compound & space group & theory & result \\
\hline
ZnIn2GeN4 & I-42m, #121 & DFT (r2SCAN) & electron density-of-states effective mass 0.10 m0; DOS effective mass md* for holes 2.06 m0; minimum interband spacing to the next-higher band over near-edge electron states 2.92 eV; electron effective mass in the lightest direction 0.10 m0; maximum directional electron effective mass 0.11 m0; energy separation between the CBM and the opposite-spin conduction band edge 0.00 eV \\
Cu2CdSiSeS3 & Cm, #8 & DFT (r2SCAN) & electron density-of-states effective mass 0.20 m0; DOS effective mass md* for holes 2.00 m0; minimum interband spacing to the next-higher band over near-edge electron states 0.85 eV; electron effective mass in the lightest direction 0.20 m0; maximum directional electron effective mass 0.22 m0; energy separation between the CBM and the opposite-spin conduction band edge 0.00 eV \\
MgTe2O5 & Pbcn & DFT (r2SCAN) & electron density-of-states effective mass 1.31 m0; DOS effective mass md* for holes 0.82 m0; minimum interband spacing to the next-higher band over near-edge electron states 0.35 eV; electron effective mass in the lightest direction 0.68 m0; maximum directional electron effective mass 2.74 m0; energy separation between the CBM and the opposite-spin conduction band edge 0.00 eV \\
KHg(NO3)Cl2 & P6_3/mmc, #194 & r²SCAN+rVV10 & electron density-of-states effective mass 3.11 m0; DOS effective mass md* for holes 29.48 m0; minimum interband spacing to the next-higher band over near-edge electron states 0.00 eV; electron effective mass in the lightest direction 1.45 m0; maximum directional electron effective mass 8.58 m0; energy separation between the CBM and the opposite-spin conduction band edge 0.00 eV \\
Sr2Ga2O5 & Ima2 & r²SCAN+rVV10 & electron density-of-states effective mass 0.28 m0; DOS effective mass md* for holes 3.70 m0; minimum interband spacing to the next-higher band over near-edge electron states 2.76 eV; electron effective mass in the lightest direction 0.27 m0; maximum directional electron effective mass 0.31 m0; energy separation between the CBM and the opposite-spin conduction band edge 0.00 eV \\
BaS3 & P-42_1m, #113 & r²SCAN+rVV10 & electron density-of-states effective mass 1.34 m0; DOS effective mass md* for holes 2.27 m0; minimum interband spacing to the next-higher band over near-edge electron states 0.07 eV; electron effective mass in the lightest direction 0.58 m0; maximum directional electron effective mass 2.50 m0; energy separation between the CBM and the opposite-spin conduction band edge 0.00 eV \\
BiCu16In8Al7Se16S16 & P1, #1 & r²SCAN, at 300 K & electron density-of-states effective mass 0.20 m0; DOS effective mass md* for holes 3.85 m0 \\
BiAuW2O8 & C2/m & r²SCAN+rVV10 & electron density-of-states effective mass 3.28 m0; DOS effective mass md* for holes 3.47 m0; minimum interband spacing to the next-higher band over near-edge electron states 0.03 eV; electron effective mass in the lightest direction 1.05 m0; maximum directional electron effective mass 3.29 m0; energy separation between the CBM and the opposite-spin conduction band edge 0.00 eV \\
orthorhombic ZnGeN2 & - & DFT (r2SCAN) & electron density-of-states effective mass 0.20 m0; DOS effective mass md* for holes 1.70 m0; minimum interband spacing to the next-higher band over near-edge electron states 2.44 eV; electron effective mass in the lightest direction 0.19 m0; maximum directional electron effective mass 0.22 m0; energy separation between the CBM and the opposite-spin conduction band edge 0.00 eV \\
ZnIn2SnO6 & R3, #146 & DFT (r2SCAN) & electron density-of-states effective mass 0.21 m0; DOS effective mass md* for holes 7.78 m0; minimum interband spacing to the next-higher band over near-edge electron states 4.14 eV; electron effective mass in the lightest direction 0.21 m0; maximum directional electron effective mass 0.21 m0; energy separation between the CBM and the opposite-spin conduction band edge 0.00 eV \\
GaGeO3 & P-31m, #162 & a calculation of effective masses (r²SCAN on HSE06's structure, without spin-orbit coupling) & electron density-of-states effective mass 0.30 m0; DOS effective mass md* for holes 1.93 m0; avg. mh* 0.95 m0; minimum interband spacing to the next-higher band over near-edge electron states 3.18 eV; electron effective mass in the lightest direction 0.24 m0; maximum directional electron effective mass 0.34 m0 \\
LiAlGeSe4 & I-4, #82 & r²SCAN+rVV10, without spin-orbit coupling, at 300 K & electron density-of-states effective mass 0.53 m0; DOS effective mass md* for holes 8.98 m0 \\
wadeite-type K2TiSi3O9 & - & r²SCAN+rVV10 & electron density-of-states effective mass 14.93 m0; DOS effective mass md* for holes 8.52 m0; minimum interband spacing to the next-higher band over near-edge electron states 0.00 eV; electron effective mass in the lightest direction 1.87 m0; energy separation between the CBM and the opposite-spin conduction band edge 0.00 eV; interband spacing to the next-higher band at the electron band edge 0.04 eV \\
brownmillerite Ba2In2O5 & - & r²SCAN+rVV10 & electron density-of-states effective mass 0.28 m0; DOS effective mass md* for holes 1.83 m0; minimum interband spacing to the next-higher band over near-edge electron states 2.36 eV; electron effective mass in the lightest direction 0.27 m0; maximum directional electron effective mass 0.31 m0; energy separation between the CBM and the opposite-spin conduction band edge 0.00 eV \\
AgAsS2 & R-3, #148 & DFT (r2SCAN) & electron density-of-states effective mass 5.93 m0; DOS effective mass md* for holes 7.73 m0; minimum interband spacing to the next-higher band over near-edge electron states 0.29 eV; electron effective mass in the lightest direction 0.93 m0; maximum directional electron effective mass 2.66 m0; energy separation between the CBM and the opposite-spin conduction band edge 0.00 eV \\
Ag2CdGeS4 & Pmn2_1, #31 & r²SCAN+rVV10 & electron density-of-states effective mass 0.17 m0; DOS effective mass md* for holes 1.24 m0; minimum interband spacing to the next-higher band over near-edge electron states 1.10 eV; electron effective mass in the lightest direction 0.17 m0; maximum directional electron effective mass 0.19 m0; energy separation between the CBM and the opposite-spin conduction band edge 0.00 eV \\